DFT results

Compound, System, Theory, Remark, Thermochemical threshold at 0 K [eV]
the gas-phase ion-pair formation e⁻ + RuI(CO)2 → RuI(CO)⁻ + CO⁺ + e⁻, -, ωB97M-V//ωB97X-D3(BJ), not checked against measurements, 13.58
the gas-phase dissociative electron attachment e⁻ + RhMe(CO)2 → RhMe(CO)⁻ + CO, -, r²SCAN-D4//ωB97X-D3(BJ), not checked against measurements, 0.46
reaction SiF3(OH)(g) + e⁻ → SiF3⁻(g) + OH(g), -, B2GP-PLYP-D3(BJ)//ωB97X-D3(BJ), not checked against measurements, 3.58
Al⁻ formation from gaseous Al(NCO) by electron attachment with loss of neutral NCO, -, CCSD(T)//ωB97X-D3(BJ), not checked against measurements, 4.86
gas-phase reaction e + NbF2 → NbF + F⁺ + 2e, -, B2GP-PLYP-D3(BJ)//ωB97X-D3(BJ), not checked against measurements, 24.07
dissociation of an isolated SnH(SiH3) molecule into Sn(SiH3) and H⁻ upon capture of a free electron, -, ωB97M-V//ωB97X-D3(BJ), not checked against measurements, 1.79
gas-phase electron-impact dissociative ionization NbCl + e⁻ → Nb⁺ + Cl + 2e⁻, -, r²SCAN-D4//ωB97X-D3(BJ), not checked against measurements; an atom's spin-orbit lowering may be too small, 11.58
gas-phase ion-pair dissociation e⁻ + BH2(CO) → BH(CO)⁺ + H⁻ + e⁻, -, PBE0-D3(BJ)//ωB97X-D3(BJ), not checked against measurements, 12.51
dissociative ionization of gas-phase (COF)2 by electron impact to give CFCFO⁺ + O + 2e⁻, parent molecule: oxalyl fluoride, r²SCAN-D4//ωB97X-D3(BJ), -, 17.86
the gas-phase dissociative electron attachment e⁻ + SiOBr → SiO + Br⁻, -, CCSD(T)//ωB97X-D3(BJ), not checked against measurements, -2.15
gas-phase ion-pair dissociation e⁻ + CFBrI → CBrI⁺ + F⁻ + e⁻, -, PBE0-D3(BJ)//ωB97X-D3(BJ), not checked against measurements, 9.48
the gas-phase dissociative ionization e⁻ + AlMe3(NCMe) → AlMe2(NCMe) + CH3⁺ + 2 e⁻, NCMe: acetonitrile, r²SCAN-D4//ωB97X-D3(BJ), not checked against measurements, 12.94
reaction AlCl(OH)2(g) + e⁻ → Al(OH)2⁻(g) + Cl(g), -, PBE0-D3(BJ)//ωB97X-D3(BJ), not checked against measurements, 3.64
gas-phase dissociative ionization e⁻ + InH2(NMe3) → InH2 + NMe3⁺ + 2 e⁻, -, B2GP-PLYP-D3(BJ)//ωB97X-D3(BJ), not checked against measurements, 8.54
the gas-phase dissociative electron attachment e⁻ + SiHCl → SiH + Cl⁻, -, PBE0-D3(BJ)//ωB97X-D3(BJ), not checked against measurements, 0.87
gas-phase dissociative ionization e⁻ + InH(NMe2) → InH + NMe2⁺ + 2 e⁻, -, B2GP-PLYP-D3(BJ)//ωB97X-D3(BJ), "not checked against measurements; a ground state's spin is unsure; the ion is taken intact, though it has a lower isomer", 9.93